Computed values

compound; case; theory; remark; result
monoclinic ZrO2; C incorporated on the O sublattice, on O bonded to 3 Zr at 2.09 Å on average, magnetization 1 μB per cell at charge +3 and 2 μB per cell at charge +2; HISS; "it has rearranged away from the named sites; one charge is never the lowest (negative U); the spin is unsure; from an extrapolated curve; such values missed their lab check"; energy released on relaxing charge state +2 from the equilibrium geometry of charge state +3 to its own 4.04 eV
Ru at the Σ7 (321)[-111] symmetric tilt grain boundary in fcc Rh; one solute atom per 0.81 nm²; DFT-r2SCAN; this method missed its lab check; impurity segregation energy from substitutional solution in bulk rhodium, energetically most favourable site (negative if bound) -0.05 eV